First-principles data

amorphous InGaZnO4 quenched at 270 K/ps, H atom (of a hydroxyl; nearest O at 0.967 and 2.60 Å; its O has Ga at 1.86 Å (which has 4 O), In at 2.20 Å (5 O)) at interstitial H (charge -1; as a hydroxyl; nearest metals Ga at 2.5 Å, In at 2.7 Å, Zn at 3.0 Å, In at 3.4 Å and In at 3.5 Å) by LAK on r2SCAN geometries (remark: such values missed their lab check, which had only other elements; a learned potential made the glass; it may ionize in a larger cell; metals trap two of the electrons, and in HSE06 such forms are almost never as stable as charge +1) -> quadrupolar coupling C_Q(²H) 0.298 MHz, electric field gradient asymmetry parameter 0.07